Compound	Symmetry	Method	Result
TiNiIrZn	F-43m	r²SCAN	dNN(Ni–Zn) 2.59 Å; dNN(Ti–Ir) 2.59 Å; dNN(Ti–Ni) 2.59 Å
MnRh2Ga4	P4/mmm	r²SCAN	dNN(Rh–Ga) 2.52 Å; dNN(Mn–Ga) 2.62 Å